{"compound": "AgGaCl₃Br", "space_group": "P1", "system": "+2% uniaxial strain along [100]", "method": "DFT (LDA)", "remark": "doubtful: it relaxed to a cell whose proportions differ from the given one's by over 8%", "volume [Å³ per atom]": 25.7}
{"compound": "KSe₈", "space_group": "I-4m2", "method": "DFT-r2SCAN", "remark": "doubtful: it relaxed to a cell whose proportions differ from the given one's by over 8%", "volume [Å³ per atom]": 35.4}
{"compound": "Sr₄Sb₂O", "space_group": "I4mm", "method": "WC", "hole mass (harmonic mean over directions) [m_e]": 0.269}
{"compound": "LaLuNb2S8", "space_group": "I-4", "method": "TM", "remark": "doubtful", "mean electron effective mass [electron masses]": 1.43}
{"compound": "TiMoRu₂", "space_group": "Cmcm", "method": "DFT-HSE06", "volume [Å³ per atom]": 14.3}
{"compound": "Rb₂KPdCl₅F", "space_group": "Cm", "method": "DFT-r2SCAN", "formation energy [eV per atom]": -1.73}
{"compound": "PbTiO₃", "space_group": "P2₁/m", "system": "+3% biaxial strain in the (100) plane, other dimensions held", "method": "DFT-r2SCAN", "mean distance to the nearest neighbour [Å]": 1.919, "shortest distance from O to its first shell of neighbours [Å]": 1.763, "longest distance from O to its first shell of neighbours [Å]": 2.026}
{"compound": "NaFePb₂O₆", "space_group": "R3", "method": "DFT-r2SCAN", "remark": "without LO-TO splitting", "highest zone-center phonon frequency [cm⁻¹]": 610}